Within DFT-r2SCAN, the (010) surface of Tb<sub>2</sub>Ir<sub>2</sub>In (C2/c, #15) is found to have a workfunction of 3.6 eV. The (312) surface of FeSn<sub>2</sub> (iron distannide) (I4/mcm, #140) was studied in DFT-r2SCAN, where its workfunction equals 4.2 eV. Within DFT-r2SCAN, the (301) surface of SrZn (Pnma, #62) is found to have a workfunction of 2.9 eV. The (131) surface of Pd<sub>13</sub>B<sub>2</sub> (P-1, #2) was studied in RPBE, where its workfunction equals 4.8 eV. Within DFT-r2SCAN, the (111) surface of orthorhombic NiGe (Pnma) (no spin) is found to have a workfunction of 4.7 eV. The (110) surface of Y<sub>2</sub>Cu<sub>3</sub>Si (Pmm2, #25) was studied in DFT-r2SCAN, where its workfunction equals 3.1 eV. The (120) surface of Zr<sub>3</sub>P (P4<sub>2</sub>/n, #86) was studied in DFT-PBEsol, where its workfunction equals 3.6 eV. Within DFT-PBEsol, the (100) surface of CaPt<sub>4</sub>Ga<sub>2</sub> (P4<sub>2</sub>/mnm, #136) is found to have a workfunction of 3.8 eV. Within DFT-r2SCAN, the (110) surface of ScZr<sub>2</sub>Sn (Cmcm, #63) is found to have a workfunction of 4.0 eV. Within DFT-r2SCAN, the (10-10) surface of Hf2PbB (P63/mmc) is found to have a workfunction of 4.0 eV. The (10-10) surface of NiAs-type VP (P63/mmc) was studied in DFT-PBEsol, where its workfunction equals 4.8 eV. Within DFT-r2SCAN, the (10-13) surface of Ti2Mn4Al3 (P-3m1) is found to have a workfunction of 4.3 eV.